According to r2SCAN+rVV10, ZrOTe (P4/nmm) has a direction-averaged CLTE at 300 K (full QHA with r2SCAN) of 12.1 ×10⁻⁶ K⁻¹, an absolute ratio of negative- to positive-Grüneisen mode contributions to thermal expansion at 300 K, calculated with r²SCAN of 0.00 %, a lowest linear thermal expansion coefficient in any direction at 300 K (r2SCAN) of 9.0 ×10⁻⁶ K⁻¹ and a largest principal thermal expansion coefficient at 300 K calculated with r2SCAN of 14.9 ×10⁻⁶ K⁻¹. At the DFT-r2SCAN level, CuZn2AlS4 (I-4) shows a direction-averaged CLTE at 300 K (full QHA with r2SCAN) of 7.9 ×10⁻⁶ K⁻¹ and an absolute ratio of negative- to positive-Grüneisen mode contributions to thermal expansion at 300 K, calculated with r²SCAN of 2 %. According to DFT-r2SCAN, BaCr2O4 (Pmmn) has a direction-averaged CLTE at 300 K (full QHA with r2SCAN) of 6.6 ×10⁻⁶ K⁻¹ and an absolute ratio of negative- to positive-Grüneisen mode contributions to thermal expansion at 300 K, calculated with r²SCAN of 0.00 %. At the DFT-r2SCAN level, Sc2Cu17 (P63/mmc) shows a direction-averaged CLTE at 300 K (full QHA with r2SCAN) of 16.2 ×10⁻⁶ K⁻¹ and an absolute ratio of negative- to positive-Grüneisen mode contributions to thermal expansion at 300 K, calculated with r²SCAN of 0.00 %. At the r2SCAN+rVV10 level, Mg3CdTe4 (P-4m2) shows a direction-averaged CLTE at 300 K (full QHA with r2SCAN) of 5.0 ×10⁻⁶ K⁻¹, an absolute ratio of negative- to positive-Grüneisen mode contributions to thermal expansion at 300 K, calculated with r²SCAN of 48 % and an adiabatic temperature change with pressure dT_ad/dP (300 K, r2SCAN with dispersion) of 3.76 K/GPa. At the DFT-r2SCAN level, HfZr4N4 (C2/m) shows a direction-averaged CLTE at 300 K (full QHA with r2SCAN) of 6.5 ×10⁻⁶ K⁻¹, an absolute ratio of negative- to positive-Grüneisen mode contributions to thermal expansion at 300 K, calculated with r²SCAN of 0.00 % and an average αK_T from 300 to 1000 K calculated with r²SCAN of 4.80 MPa/K. According to DFT-r2SCAN, Y3Ni4Ga4 (Immm) has a direction-averaged CLTE at 300 K (full QHA with r2SCAN) of 14.6 ×10⁻⁶ K⁻¹ and an absolute ratio of negative- to positive-Grüneisen mode contributions to thermal expansion at 300 K, calculated with r²SCAN of 1 %. According to r2SCAN+rVV10, silver aluminium telluride (I-42d) has a direction-averaged CLTE at 300 K (full QHA with r2SCAN) of 7.0 ×10⁻⁶ K⁻¹ and an absolute ratio of negative- to positive-Grüneisen mode contributions to thermal expansion at 300 K, calculated with r²SCAN of 28 %. According to DFT-r2SCAN, monoclinic hafnium dioxide has a direction-averaged CLTE at 300 K (full QHA with r2SCAN) of 6.0 ×10⁻⁶ K⁻¹ and an absolute ratio of negative- to positive-Grüneisen mode contributions to thermal expansion at 300 K, calculated with r²SCAN of 0.00 %. Measurements on HfO2 (P21/c) find a linear thermal expansion coefficient of 6.5 10⁻⁶/K (monoclinic, 273 to 673 K). According to DFT-r2SCAN, Cu2NiSnO4 (P2/m) has a direction-averaged CLTE at 300 K (full QHA with r2SCAN) of 5.8 ×10⁻⁶ K⁻¹ and an absolute ratio of negative- to positive-Grüneisen mode contributions to thermal expansion at 300 K, calculated with r²SCAN of 3 %. According to r2SCAN+rVV10, Sc3InO (Pm-3m) has a direction-averaged CLTE at 300 K (full QHA with r2SCAN) of 12.0 ×10⁻⁶ K⁻¹ and an absolute ratio of negative- to positive-Grüneisen mode contributions to thermal expansion at 300 K, calculated with r²SCAN of 0.00 %. According to DFT-r2SCAN, chalcopyrite BeGeP2 has a direction-averaged CLTE at 300 K (full QHA with r2SCAN) of 5.3 ×10⁻⁶ K⁻¹ and an absolute ratio of negative- to positive-Grüneisen mode contributions to thermal expansion at 300 K, calculated with r²SCAN of 2 %. At the r2SCAN+rVV10 level, KSn4Se8 (R-3m) shows a direction-averaged CLTE at 300 K (full QHA with r2SCAN) of 21.2 ×10⁻⁶ K⁻¹, an absolute ratio of negative- to positive-Grüneisen mode contributions to thermal expansion at 300 K, calculated with r²SCAN of 3 % and a product of the modulus of elasticity E and the squared mean coefficient of linear thermal expansion at 300 K from r2SCAN with van der Waals corrections of 10.4 J/(m³ K²). At the r2SCAN+rVV10 level, Bi2Sn4Se7 (C2/m) shows a direction-averaged CLTE at 300 K (full QHA with r2SCAN) of 28.8 ×10⁻⁶ K⁻¹, an absolute ratio of negative- to positive-Grüneisen mode contributions to thermal expansion at 300 K, calculated with r²SCAN of 2 % and a product of the modulus of elasticity E and the squared mean coefficient of linear thermal expansion at 300 K from r2SCAN with van der Waals corrections of 20.4 J/(m³ K²). According to DFT-r2SCAN, SrTm2O4 (Pnma) has a direction-averaged CLTE at 300 K (full QHA with r2SCAN) of 9.5 ×10⁻⁶ K⁻¹ and an absolute ratio of negative- to positive-Grüneisen mode contributions to thermal expansion at 300 K, calculated with r²SCAN of 0.00 %. According to DFT-r2SCAN, delta-NiIn has a direction-averaged CLTE at 300 K (full QHA with r2SCAN) of 20.7 ×10⁻⁶ K⁻¹, an absolute ratio of negative- to positive-Grüneisen mode contributions to thermal expansion at 300 K, calculated with r²SCAN of 0.00 % and a thermal mismatch stress per kelvin on silicon (r2SCAN thermal expansion) of 2.91 MPa/K. At the DFT-r2SCAN level, LiTaTeO6 (R3) shows a direction-averaged CLTE at 300 K (full QHA with r2SCAN) of 8.5 ×10⁻⁶ K⁻¹, an absolute ratio of negative- to positive-Grüneisen mode contributions to thermal expansion at 300 K, calculated with r²SCAN of 0.00 %, a lowest linear thermal expansion coefficient in any direction at 300 K (r2SCAN) of 0.7 ×10⁻⁶ K⁻¹ and a largest principal thermal expansion coefficient at 300 K calculated with r2SCAN of 12.1 ×10⁻⁶ K⁻¹. At the DFT-r2SCAN level, LiAgO (I4/mmm) shows a direction-averaged CLTE at 300 K (full QHA with r2SCAN) of 14.4 ×10⁻⁶ K⁻¹ and an absolute ratio of negative- to positive-Grüneisen mode contributions to thermal expansion at 300 K, calculated with r²SCAN of 5 %. At the DFT-r2SCAN level, MgHf3N4 (R-3m) shows a direction-averaged CLTE at 300 K (full QHA with r2SCAN) of 8.4 ×10⁻⁶ K⁻¹ and an absolute ratio of negative- to positive-Grüneisen mode contributions to thermal expansion at 300 K, calculated with r²SCAN of 0.00 %. At the DFT-r2SCAN level, In2AlN3 (Cmc21) shows a direction-averaged CLTE at 300 K (full QHA with r2SCAN) of 3.8 ×10⁻⁶ K⁻¹ and an absolute ratio of negative- to positive-Grüneisen mode contributions to thermal expansion at 300 K, calculated with r²SCAN of 3 %. At the DFT-r2SCAN level, scheelite LuLF shows a direction-averaged CLTE at 300 K (full QHA with r2SCAN) of 12.9 ×10⁻⁶ K⁻¹, an absolute ratio of negative- to positive-Grüneisen mode contributions to thermal expansion at 300 K, calculated with r²SCAN of 4 %, a lowest linear thermal expansion coefficient in any direction at 300 K (r2SCAN) of 10.8 ×10⁻⁶ K⁻¹ and a largest principal thermal expansion coefficient at 300 K calculated with r2SCAN of 12.9 ×10⁻⁶ K⁻¹. Measurements on it find a linear thermal expansion coefficient of 10.8 10⁻⁶/K (along c, 300 K). According to DFT-r2SCAN, Zn2GeSiP4 (I-4) has a direction-averaged CLTE at 300 K (full QHA with r2SCAN) of 5.9 ×10⁻⁶ K⁻¹ and an absolute ratio of negative- to positive-Grüneisen mode contributions to thermal expansion at 300 K, calculated with r²SCAN of 3 %. At the DFT-r2SCAN level, Ga3AlN4 (Pm) shows a direction-averaged CLTE at 300 K (full QHA with r2SCAN) of 3.7 ×10⁻⁶ K⁻¹ and an absolute ratio of negative- to positive-Grüneisen mode contributions to thermal expansion at 300 K, calculated with r²SCAN of 0.00 %. At the DFT-r2SCAN level, AlTi3N2 MAX phase shows a direction-averaged CLTE at 300 K (full QHA with r2SCAN) of 7.7 ×10⁻⁶ K⁻¹ and an absolute ratio of negative- to positive-Grüneisen mode contributions to thermal expansion at 300 K, calculated with r²SCAN of 0.00 %.